Calculated properties

r2SCAN+rVV10 run on Tl3LaSm2Te6 (C2/m) finished: energy separation ΔE to the next valence band = 0.88 eV
r2SCAN meta-GGA run on monoclinic Ba3H2As4O14 (C2/c, #15) finished: energy separation ΔE to the next valence band = 0.00 eV
r2SCAN meta-GGA run on double perovskite Ba2MgWO6 (Fm-3m, #225) finished: energy separation ΔE to the next valence band = 0.00 eV
r2SCAN meta-GGA run on monoclinic BaIn2HfF8 (P2/m, #10) finished: energy separation ΔE to the next valence band = 0.69 eV
r2SCAN+rVV10 run on (HBr)2(HI) (Cmc21) finished: energy separation ΔE to the next valence band = 0.00 eV
r2SCAN meta-GGA run on orthorhombic SrCuO2I (Cmcm, #63) finished: energy separation ΔE to the next valence band = 0.00 eV
r2SCAN+rVV10 run on trigonal RbAgCeCl6 (P-31c, #163) finished: energy separation ΔE to the next valence band = 0.00 eV
r2SCAN+rVV10 run on tetragonal BaCdSbF (P4/nmm, #129) finished: energy separation ΔE to the next valence band = 0.00 eV
r2SCAN+rVV10 run on trigonal Cs3Ca2MgCl9 (P-3m1, #164) finished: energy separation ΔE to the next valence band = 0.00 eV
r2SCAN meta-GGA run on tetragonal Hf2Pt2InBi (I-42d, #122) finished: energy separation ΔE to the next valence band = 0.00 eV
r2SCAN meta-GGA run on trigonal KTlHgF6 (P312, #149) finished: energy separation ΔE to the next valence band = 0.00 eV
r2SCAN+rVV10 run on tetragonal Ba2TeSe2 (I4/mmm, #139) finished: energy separation ΔE to the next valence band = 0.00 eV
r2SCAN+rVV10 run on monoclinic YSb3Te6 (P21/m, #11) finished: energy separation ΔE to the next valence band = 0.23 eV
r2SCAN+rVV10 run on monoclinic PdTeO3 (C2/m, #12) finished: energy separation ΔE to the next valence band = 0.00 eV
r2SCAN meta-GGA run on rhombohedral YSc(BO3)2 (R-3, #148) finished: energy separation ΔE to the next valence band = 0.17 eV
r2SCAN meta-GGA run on orthorhombic Ag5SiO4 (Pnnm, #58) finished: energy separation ΔE to the next valence band = 0.05 eV